Computed values

Calculations on FePt2Ni in P4/mmm with DFT-LDA (remark: not the ground state) yield a DOS within ~0.2 eV of EF of 1.052 states/eV per atom, a Fermi-surface average of vF of 3.037 10⁵ m/s, a spin polarization ratio near the Fermi energy of -50.66 %, a Voigt–Reuss–Hill shear modulus of 109.6 GPa, a VRH-averaged elastic modulus E of 288.7 GPa and a c11 of 377.2 GPa.
Calculations on Ga4Mo in Immm (at p = 4 GPa) with GGA-PBEsol (remark: doubtful) yield a DOS within ~0.2 eV of EF of 0.215 states/eV per atom.
Calculations on VSeTe in P-3m1 with r2SCAN+rVV10 (remark: doubtful) yield a DOS within ~0.2 eV of EF of 0.131 states/eV per atom and a spin polarization ratio near the Fermi energy of -36.61 %.
With GGA-PBEsol, we obtain for Pd6Ge2Si in P-6 (-2.4% isotropic strain within the (0001) plane) a DOS within ~0.2 eV of EF of 0.213 states/eV per atom, a total energy per atom referenced to zero strain of 6.259 meV per atom and a mean in-plane stress (negative in compression) of -3.183 GPa.
Calculations on MoC in Cmcm with LAK yield a DOS within ~0.2 eV of EF of 0.466 states/eV per atom and a Fermi-surface average of vF of 6.258 10⁵ m/s.
With GGA-PBEsol, we obtain for Mn2PCl in P3m1 (ferromagnetic configuration) a DOS within ~0.2 eV of EF of 0.696 states/eV per atom, a Fermi-surface average of vF of 1.463 10⁵ m/s, a spin polarization ratio near the Fermi energy of -73.09 % and a largest on-site spin moment of 3.682 Bohr magnetons.
Calculations on ScAuAsCl in P3m1 (at the lattice parameters of AuInAsCl) with PBE+rVV10L (remark: doubtful) yield a DOS within ~0.2 eV of EF of 0.694 states/eV per atom and a Fermi-surface average of vF of 1.417 10⁵ m/s.
Calculations on Al5Rh4Ir in P4/m with GGA-PBEsol yield a DOS within ~0.2 eV of EF of 0.267 states/eV per atom.
With SCAN, we obtain for Zn2SrAs2 in P4/nmm a DOS within ~0.2 eV of EF of 0.240 states/eV per atom.
With GGA-PBE, we obtain for NiCoGeSi in Pmn21 (ε_[010] = -1.2%, uniaxial) a DOS within ~0.2 eV of EF of 0.381 states/eV per atom, a total energy per atom referenced to zero strain of 0.463 meV per atom and a uniaxial stress (+ tensile, − compressive) of -1.110 GPa.
Calculations on CuSrCaO3 in Imm2 with DFT-LDA yield a DOS within ~0.2 eV of EF of 0.114 states/eV per atom.
With GGA-PBEsol, we obtain for TaWSe2Te2 in P3m1 (+3% biaxial strain in the (0001) plane, other dimensions held) a DOS within ~0.2 eV of EF of 0.506 states/eV per atom.
Calculations on WNbS4 in P-6m2 (ε_biax = +4.5% in the (0001) plane, all other strains zero) with GGA-PBE yield a DOS within ~0.2 eV of EF of 0.484 states/eV per atom.
Calculations on Nb3Sn in Pm-3m with revPBE yield a DOS within ~0.2 eV of EF of 1.045 states/eV per atom.
Calculations on NiPtFeMn in Pmmm (ε_biax = +2.4% in the (010) plane, all other strains zero) with GGA-PBE yield a DOS within ~0.2 eV of EF of 1.036 states/eV per atom, a Fermi-surface average of vF of 2.966 10⁵ m/s, a spin polarization ratio near the Fermi energy of -54.18 %, a largest on-site spin moment of 3.353 Bohr magnetons, a total energy per atom referenced to zero strain of 15.99 meV per atom and a mean in-plane stress (negative in compression) of 7.908 GPa.
With GGA-PBEsol, we obtain for delta-Al3Pd2 (ε_biax = +3% in the (11-20) plane, all other strains zero) a DOS within ~0.2 eV of EF of 0.245 states/eV per atom and a mean in-plane stress (negative in compression) of 8.503 GPa.